{"compound": "the reaction RhI2* → RhI* + I* on Al/Rh-terminated RhAl(110)", "method": "r²SCAN+rVV10//rev-vdW-DF2", "remark": "the same calculation in rev-vdW-DF2 missed its lab check", "activation energy (Ea) relative to the adsorbed reactant state [eV]": 0.58}